Computed values

formula & space group & theory & shear modulus μ [GPa] & Young's modulus [GPa] \\
\hline
Zr3Ta2SiB8 & P-6m2, no. 187 & r²SCAN & 196 & 466 \\
WMoC2 & P-6m2 & r²SCAN & 275 & 665 \\